{"compound": "zircon-type ScVO4", "space_group": "I41/amd", "method": "DFT-HSE06", "Hill-averaged shear modulus G_H [GPa]": 47.14, "modulus of elasticity (Hill average) [GPa]": 128.9, "C11 [GPa]": 271.0, "C12 [GPa]": 83.03, "C13 [GPa]": 110.4, "C33 [GPa]": 317.8}
{"compound": "Li2MnTeO6(100) surface", "space_group": "C2", "system": "thickness t = 7.1 Å", "method": "DFT-HSE06", "magnetization M [Bohr magnetons per atom]": 0.3}
{"compound": "VCr3Pt12", "space_group": "Im-3m", "method": "DFT (LDA)", "density of states N(E) averaged over approximately E_F ± 0.4 eV [states/eV per atom]": 0.994, "spin polarisation of the electronic states near the Fermi level [%]": 54.61, "Hill-averaged shear modulus G_H [GPa]": 129.0, "modulus of elasticity (Hill average) [GPa]": 336.9, "highest Γ-point phonon frequency of the simulation cell [cm⁻¹]": 221.6, "maximum atom-resolved spin moment [μB]": 2.687}
{"compound": "Cs3SO4F", "space_group": "P-43m", "method": "GW (G0W0@r²SCAN)", "computed bandgap energy [eV]": 7.2}
{"compound": "Hf3IrAu2Al3", "space_group": "P-62m", "method": "DFT-r2SCAN", "atomic volume [Å³/atom]": 18}
{"compound": "ScFe3", "space_group": "R-3m", "system": "neutral missing Sc atom (16-fold site), supercell of 36 atoms, under iron-rich conditions", "method": "DFT-PBEsol", "defect formation enthalpy ΔH_f [eV]": 3.4}
{"compound": "ZrPd6Au2", "space_group": "C2/m", "method": "EAM (force field)", "atomic volume [Å³/atom]": 16}
{"compound": "CoZnSn(100) surface", "space_group": "Ama2", "system": "thickness t = 10.3 Å", "method": "DFT (LDA)", "workfunction [eV]": 4.7}